r2SCAN+rVV10 run on La₄BiSb₂Te [P2/m] finished: interband ε2 (0.5 eV) = 1.7, interband ε2 (0.75 eV) = 0.45, interband ε2 (1 eV) = 0.50, interband ε2 (1.25 eV) = 2.5, interband ε2 (1.5 eV) = 5.4, interband ε2 (2 eV) = 8.8
r²SCAN run on Fe₅Ni₄ [I4/mmm] finished: interband ε2 (0.5 eV) = 33, interband ε2 (0.75 eV) = 30, interband ε2 (1 eV) = 27, interband ε2 (1.25 eV) = 26, interband ε2 (1.5 eV) = 29, interband ε2 (2 eV) = 26
r²SCAN run on MgIn6Bi [C2/m] finished: bulk modulus = 37 GPa
r²SCAN run on Ca₃Pt₂Ge₃ [Cmcm] finished: elastic constant (C44) = 35.7 GPa, elastic constant (C55) = 43.0 GPa, elastic constant (C66) = 36.7 GPa
r2SCAN+U run on BiNi2SnO6 [R3] finished: shear modulus = 72.7 GPa, Young's modulus = 189 GPa, Poisson ratio = 0.30, density = 7.67 g/cm³, hydrostatic bulk modulus = 157 GPa, universal anisotropy index = 0.15
r²SCAN run on Ca₂GaIrO₆ [P2₁/c] finished: formation energy = -2.16 eV per atom
r2SCAN+rVV10 shifted to the HSE06 gap run on RbPd₂Se₃ [R3̄m] finished: refractive index at 589 nm (across c) = 3.16, refractive index at 589 nm (along c) = 2.85
r2SCAN+rVV10 shifted to the HSE06 gap run on AlNSeBr₃ [P2₁/c] finished: calculated onset above band gap = 0.06 eV, onset of direct absorption at 10 per μm = 2.74 eV, direct absorption at 589 nm = 0.00 per μm, efficiency of an ideal solar cell 0.5 μm thick by direct absorption = 8.4 %
r2SCAN+rVV10 shifted to the HSE06 gap run on uranyl tellurite [Pbcm] finished: refractive index at 589 nm (along a) = 2.14, refractive index at 589 nm (along b) = 2.12, refractive index at 589 nm (along c) = 2.24 [experimental value: UTeO5 (schmitterite, Pca21): refractive index 2.05 (at 589 nm, middle principal value); UTeO5 (schmitterite): refractive index 2.05 (single crystal, at 589 nm, middle principal value)]
r²SCAN run on Ag₇Zn₃ [C2/m] finished: mean Bader charge (Ag) = -0.13 e, mean Bader charge (Zn) = 0.31 e
r²SCAN run on Sr₈Co₃N₈ [C2/m] finished: bulk modulus = 61 GPa
r²SCAN run on Nb2W3Mo [Imma] finished: width of hyperbolic range = 0.00 eV, mean interband ε2 from 800 to 2500 nm = 31
r²SCAN run on ZnPtTeO₆ [P4₂nm] finished: gap slope with pressure = 29.7 meV/GPa, calculated gap slope with log volume = -6.14 eV, calculated least direct gap slope with log volume = -6.14 eV, hydrostatic bulk modulus = 207 GPa
r2SCAN+rVV10 run on PrSmCl3 [C2/m] (remark: 4f levels left out) finished: energy above hull = 1 meV/atom, density = 4.69 g/cm³
r²SCAN run on Y₆SnSe₃S₂ [C2/m] finished: width of hyperbolic range = 0.00 eV, mean interband ε2 from 800 to 2500 nm = 22
r²SCAN run on V₅W₄Pd [P4/mmm] finished: reflectance (450 nm) = 54 %, reflectance (550 nm) = 56 %, reflectance (633 nm) = 63 %, reflectance (650 nm) = 64 %